alpha-gallium, at the r2SCAN equilibrium geometry, lattice constants ordered a < c < b by PBEsol -> G/A (ballistic) across (111) 0.501 ×10¹⁵ S/m²